At the DD-PBE0 on HSE06 geometries level, phosphorus on the indium site (P_In) in indium phosphide (charge +1, spin 1/2, about C3v symmetry, nucleus: In with 4 P at 2.56 to 2.57 Å, 10.51 Å from the atom with the most spin, mean of 3 alike) (remark: its structure isn't quite that of the measured centre) shows a net spin on the atom (in its Voronoi cell) of 0.003 electrons.
At the PBEsol on HSE06 geometries level, La on Zr's site next to W on Hf's site in HfZrO4 (Pc) (polar orthorhombic phase, Hf and Zr in alternate (001) planes, charge -3, spin 1, about C1 symmetry, nucleus: W with 6 O at 2.07 to 2.29 Å and 1 Zr at 2.85 Å, part of the defect and with the most spin) shows a net spin on the atom (in its Voronoi cell) of 1.323 electrons.
At the HSE06 level, the cadmium–cadmium complex (Cd_Ga–Cd_Ga) in gallium nitride (charge -1, spin 1/2, about Cs symmetry, nucleus: Cd with 4 N at 2.15 to 2.19 Å, part of the defect, 2.19 Å from the atom with the most spin, the lower in isotropic coupling's size of 2 such) shows a net spin on the atom (in its Voronoi cell) of 0.030 electrons, a net s spin on the atom (in its PAW sphere) of -0.009 electrons, a net p spin on the atom (in its PAW sphere) of 0.011 electrons, a net d spin on the atom (in its PAW sphere) of 0.034 electrons and a net f spin on the atom (in its PAW sphere) of 0.003 electrons.
According to DD-PBE0 on HSE06 geometries, Y on Al's site next to a vacancy of Al in wurtzite AlN (P63mc) (charge -1, spin 1, about Cs symmetry, nucleus: Al with 4 N at 1.86 to 1.90 Å, 1.86 Å from the atom with the most spin, mean of 2 alike) has a net spin on the atom (in its Voronoi cell) of 0.000 electrons.
At the DD-PBE0 on HSE06 geometries level, a chromium atom occupying a gallium lattice site (Cr_Ga) in gallium arsenide (charge -1, spin 2, about Cs symmetry, nucleus: Ga with 4 As at 2.44 to 2.47 Å, 3.99 Å from the atom with the most spin, mean of 4 alike) shows a net spin on the atom (in its Voronoi cell) of 0.012 electrons.
According to r²SCAN on HSE06 geometries, the vacancy–titanium complex (V_O–Ti_Hf) in ferroelectric orthorhombic hafnium oxide (charge +1, spin 1/2, on the O site with 4 Hf at a mean 2.18 Å, about C1 symmetry, nucleus: Ti with 6 O at 1.91 to 2.30 Å, part of the defect and with the most spin) (remark: the electron may be partly the host's own) has a net spin on the atom (in its Voronoi cell) of 0.811 electrons.
At the HSE06 level, Hf on Ga's site next to Li on Ga's site in beta-Ga2O3 (C2/m) (charge 0, spin 1/2, on the Ga site with 6 O at a mean 2.00 Å and the Ga site with 6 O at a mean 2.00 Å, about C1 symmetry, nucleus: Hf with 6 O at 1.93 to 2.23 Å, part of the defect, 4.73 Å from the atom with the most spin) shows a net spin on the atom (in its Voronoi cell) of 0.000 electrons.
At the r²SCAN on HSE06 geometries level, the yttrium–magnesium complex (Y_Al–Mg_Al) in alpha-alumina (charge 0, spin 1/2, about C1 symmetry, nucleus: Y with 8 O at 2.07 to 3.05 Å, part of the defect, 4.12 Å from the atom with the most spin) shows a net spin on the atom (in its Voronoi cell) of 0.013 electrons.
According to HSE06, Ga on Si's site next to Mg on Si's site in α-quartz SiO2 (P3221) (charge 0, spin 1/2, about C1 symmetry, nucleus: Si with 4 O at 1.56 to 1.66 Å, 4.26 Å from the atom with the most spin) has a net spin on the atom (in its Voronoi cell) of 0.000 electrons.
At the r²SCAN on HSE06 geometries level, Au on Si's site in 3C-SiC (F-43m) (3C polytype, charge 0, spin 3/2, about Td symmetry, nucleus: Si with 4 C at 1.89 Å, 4.36 Å from the atom with the most spin, mean of 6 alike) shows a net spin on the atom (in its Voronoi cell) of 0.001 electrons.
According to DD-PBE0 on HSE06 geometries, the tantalum–nitrogen complex (Ta_Zr–N_O) in monoclinic zirconia (P2₁/c) (charge +1, spin 1/2, on the O site with 3 Zr at a mean 2.09 Å, about C1 symmetry, nucleus: Ta with 6 O at 1.93 to 2.20 Å and 1 N at 2.03 Å, part of the defect, 2.03 Å from the atom with the most spin) (remark: this charge is never the stable one) has a net spin on the atom (in its Voronoi cell) of -0.014 electrons.
According to DD-PBE0 on HSE06 geometries, a cadmium atom occupying a tin lattice site (Cd_Sn) in rutile tin dioxide (charge 0, spin 1, about D2h symmetry, nucleus: Cd with 6 O at 2.12 to 2.15 Å, part of the defect, 2.15 Å from the atom with the most spin) has a net spin on the atom (in its Voronoi cell) of 0.238 electrons.
At the PBEsol on HSE06 geometries level, the sulfur–platinum complex (S_Si–Pt_Si) in silicon (charge 0, spin 1, about C3v symmetry, nucleus: Si with 4 Si at 2.35 to 2.36 Å, 5.81 Å from the atom with the most spin, mean of 3 alike) (remark: the ground state is unsure; a mean over unlike nuclei or directions; not a gapped ground state in this method; sensitive to the k-mesh) shows a net spin on the atom (in its Voronoi cell) of 0.012 electrons.
At the HSE06 level, the nitrogen–calcium complex (N_O–Ca_Y) in cubic yttrium oxide (charge -1, spin 1/2, on the Y site with 6 O at a mean 2.28 Å, about C1 symmetry, nucleus: Y with 1 N at 2.27 Å and 5 O at 2.27 to 2.33 Å, 2.27 Å from the atom with the most spin) shows a net spin on the atom (in its Voronoi cell) of -0.005 electrons, a net s spin on the atom (in its PAW sphere) of -0.002 electrons, a net p spin on the atom (in its PAW sphere) of -0.005 electrons, a net d spin on the atom (in its PAW sphere) of -0.006 electrons and a net f spin on the atom (in its PAW sphere) of 0.003 electrons.
At the r²SCAN on HSE06 geometries level, Co on Si's site in zinc-blende SiGe (F-43m) (an ordered alloy, charge -1, spin 1, about Cs symmetry, nucleus: Si with 4 Ge at 2.41 to 2.42 Å, 3.9 Å from the atom with the most spin, mean of 2 alike) shows a net spin on the atom (in its Voronoi cell) of -0.005 electrons.
According to PBEsol on HSE06 geometries, the titanium–fluorine complex (Ti_Hf–F_O) in tetragonal hafnium silicate (I4₁/amd) (charge -1, spin 1, about Cs symmetry, nucleus: Ti with 7 O at 2.11 to 2.36 Å, part of the defect and with the most spin) has a net spin on the atom (in its Voronoi cell) of 1.596 electrons.
At the HSE06 level, Sb on Ge's site next to a vacancy of Ge in diamond-cubic Ge (Fd-3m) (at the measured lattice, charge -1, spin 1, about C3v symmetry, nucleus: Ge with 3 Ge at 2.48 to 2.50 Å, with the most spin, mean of 3 alike) (remark: the ground state is unsure; probably depends on the cell's size) shows a net spin on the atom (in its Voronoi cell) of 0.231 electrons, a net s spin on the atom (in its PAW sphere) of 0.047 electrons, a net p spin on the atom (in its PAW sphere) of 0.094 electrons and a net d spin on the atom (in its PAW sphere) of 0.002 electrons.
At the r²SCAN on HSE06 geometries level, a lanthanum atom occupying a zirconium lattice site (La_Zr) in zircon-type ZrSiO₄ (charge +1, spin 1, about C1 symmetry, nucleus: La with 8 O at 2.30 to 2.60 Å, part of the defect, 4.86 Å from the atom with the most spin) (remark: the defect's images may have set the spin's place) shows a net spin on the atom (in its Voronoi cell) of 0.013 electrons.
At the DD-PBE0 on HSE06 geometries level, the oxygen–aluminum complex (O_N–Al_Si) in sinoite (disilicon dinitride oxide) (charge -1, spin 1/2, about C1 symmetry, nucleus: Al with 2 O at 1.71 to 1.74 Å and 2 N at 1.83 to 1.84 Å, part of the defect, 3.65 Å from the atom with the most spin) (remark: this charge is never the stable one) shows a net spin on the atom (in its Voronoi cell) of 0.000 electrons.
According to r²SCAN on HSE06 geometries, an antimony atom occupying a lanthanum lattice site (Sb_La) in hexagonal lanthanum oxide (P3̄m1) (charge +1, spin 1/2, about C3v symmetry, nucleus: La with 7 O at 2.38 to 2.78 Å, 5.3 Å from the atom with the most spin, mean of 3 alike) (remark: this charge is never the stable one) has a net spin on the atom (in its Voronoi cell) of 0.000 electrons.
According to PBEsol on HSE06 geometries, Au on C's site in C (Fd-3m) (charge 0, spin 3/2, about Td symmetry, nucleus: Au with 4 C at 1.91 Å, part of the defect and with the most spin) has a net spin on the atom (in its Voronoi cell) of 0.625 electrons.
According to DD-PBE0 on HSE06 geometries, O on P's site next to a vacancy of Ga in zinc-blende GaP (F-43m) (charge 0, spin 1, about C3v symmetry, nucleus: Ga with 4 P at 2.36 to 2.37 Å, 4.6 Å from the atom with the most spin, mean of 6 alike) has a net spin on the atom (in its Voronoi cell) of -0.001 electrons.
According to r²SCAN on HSE06 geometries, a rhodium interstitial defect (Rhᵢ) in beta-silicon nitride (P6₃/m) (charge +1, spin 1, about S6 symmetry, nucleus: Si with 4 N at 1.72 to 1.76 Å, 3.47 Å from the atom with the most spin, mean of 6 alike) has a net spin on the atom (in its Voronoi cell) of 0.002 electrons.